We ran HSE06+D3 on ZnIn2Te2O10 (Pbcn) and found that its volume is 11.4 Å³/atom.

We ran r2SCAN meta-GGA on Ca2Ir3Si(10-11) surface (R-3m) and found that its work function is 2.74 eV.